First-principles data

At the DFT (PBEsol) level, Fe-site Cu (CuFe) in Ni3Fe (space group I4/mmm, #139) (12.5% Cu doping) shows an electronic density of states near the Fermi level (within about 0.4 eV) of 1.022 states/eV per atom, an electron spin polarization in an energy window around EF of -53.80 %, a M_tot per cell of 33.3 μB and a maximum spin magnetic moment on a single atom of 2.753 μB.

According to PBE+D3(BJ), HfSeTe (space group P3m1) has a unit cell dimension a of 3.792 Å and a unit cell dimension c of 6.362 Å.

At the DFT (LDA) level, a neutral vanadium interstitial in WVS4 (space group P-6m2, #187) (calculated in a cell of 24 atoms) shows an electron spin polarization in an energy window around EF of 3.70 %, a M_tot per cell of 1.921 μB and a maximum spin magnetic moment on a single atom of 1.857 μB.

According to DFT (r2SCAN), the (010) facet of InI (space group Cmcm, #63) (d_slab = 18.6 Å) has a mean nearest-neighbour (NN) spacing of 3.212 Å, a height difference between the highest and lowest nuclei in the film of 16.57 Å and a closest atom–atom distance of 3.191 Å.

According to DFT (PBE), a neutral C monovacancy (VC) (site 1 of 3) in a sheet of PbSi3C3Sn (calculated in a cell of 32 atoms) (remark: doubtful) has a vacuum work function of 3.81 eV.

At the PBE+D3 level, the (001) facet of rock-salt NaBr (space group Fm-3m, #225) (d_slab = 5.9 Å) shows an ionization energy of 6.51 eV.

At the hybrid DFT (HSE06) level, AlBP2 (space group P3m1, #156) shows a theoretical largest gap near EF of 1.300 eV and a theoretical E_LUMO − E_HOMO of 1.300 eV.

At the PBE0@PBE level, a two-dimensional crystal of Sb2Te3 (space group Pnma, #62) (1L) (remark: doubtful) shows a theoretical energy gap of 1.84 eV. When bulk Sb2Te3 (tetradymite, R-3m) is measured, the band gap is 0.3 eV (298 K).

At the DFT (PBEsol) level, Pd2NiIr5Si8 (space group Cm, #8) shows a crystallographic density Dx of 10.84 g/cm³, a mean nearest-neighbour (NN) spacing of 2.367 Å, a unit cell dimension a of 10.81 Å, a unit cell dimension b of 6.786 Å, a unit cell dimension c of 8.117 Å and a conventional unit cell angle β of 131.5 degrees.

According to DFT (LDA), ZnTiMoO6 (space group Cm) has a volume per atom of 11.2 Å^3/atom.

According to DFT (r2SCAN), Mg5Zn2O7 (space group C2/m) has a hole eff. mass (directional harmonic avg.) of 1.578 m_0.

According to HSE06@PBE, the (11-20) facet of ordered MgS0.5Se0.5 (space group R3m, #160) (d_slab = 10.1 Å) has a theoretical direct band gap of 3.946 eV.

According to DFT (LDA), a sheet of CuGaBr4 (space group P2/m) (2 layers) has an ionization energy of 5.49 eV.

According to DFT (PBEsol), half-Heusler ScPdSb has a volume per atom of 20.7 Å^3/atom.

At the DFT (PBEsol) level, Zr substituting for Nb in HfNb2CN2 (space group P-3m1) (12.5% Zr) shows a unit cell dimension a of 3.157 Å, a unit cell dimension c of 7.724 Å, a mean dopant-site bond length (CN = 6) of 2.262 Å and a ΔV_atom/V_atom of 1.097 %.

At the DFT (PBE) level, Y-site Ti (TiY) (site 3 of 4) in YInN2 (space group Imm2, #44) (1 out of 8) shows a ΔE_sub of 0.83 eV.